DFT results

When the (20-21) surface of Hf3OsCu2 (space group P-3m1) is calculated with r2SCAN, the work function is 3.30 eV. We ran r2SCAN on the (01-15) surface plane of Ca2Pd3Ge (space group R-3m, No. 166) and found that its work function is 3.30 eV. When the (0 0 1) surface plane of Mn11Pb8 (space group Pnma, No. 62) is calculated with r2SCAN, the work function is 4.00 eV. We ran r2SCAN on the (1 0 0) surface plane of La5Ru2 (space group C2/c, No. 15) and found that its work function is 2.56 eV. When the (011) surface of Co2NiGe2 (space group Pmma) is calculated with r2SCAN, the work function is 4.79 eV. When the (11-22) surface of 4H-BaRuO3 (space group P63/mmc) is calculated with r2SCAN, the work function is 3.80 eV. When the (211) surface of B2 PdBe (space group Pm-3m) is calculated with r2SCAN, the work function is 4.62 eV. We ran r2SCAN on the (0 1 0) surface plane of CaNiGa2 (space group Cmcm, No. 63) (spin polarization neglected) and found that its work function is 2.39 eV. When the (0 4 1) surface plane of Hf2Cu2Ga3 (space group Cmcm, No. 63) is calculated with r2SCAN, the work function is 3.88 eV. When the (1 1 0) surface plane of LaCuGa3 (space group I4mm, No. 107) is calculated with r2SCAN, the work function is 3.56 eV. When the (1 0 0) surface plane of CaCu6In6 (space group Immm, No. 71) is calculated with r2SCAN, the work function is 4.04 eV. We ran r2SCAN on the (3 1 0) surface plane of Mn2Ga5 (space group P4/mbm, No. 127) and found that its work function is 4.36 eV. When the (1 1 6) surface plane of ZrRh2Si2 (space group I4/mmm, No. 139) is calculated with r2SCAN, the work function is 4.39 eV. Measurements on HfSi2 (Cmcm) find a work function of 4.51 eV (298 K). When the (0 2 1) surface plane of C49 hafnium disilicide (space group Cmcm, No. 63) is calculated with r2SCAN, the work function is 4.82 eV. When the (02-21) surface plane of Hf2NiAl3 (space group R-3m, No. 166) (spin polarization neglected) is calculated with r2SCAN, the work function is 4.08 eV. Experiment gives NbSi2 (P6222) a work function of 4.2 eV. When the (001) surface of C11b NbSi2 (space group I4/mmm) is calculated with r2SCAN, the work function is 4.20 eV.